| Crystal | Symmetry | Functional | Sliding barrier ΔE_slide [meV Å⁻²] | Interlayer sliding barrier (at the harder gap if there are two) [meV Å⁻²] |
|---|---|---|---|---|
| ZrSe₃ | P2₁/m, monoclinic | r2SCAN+rVV10 | 2.55 | 2.55 |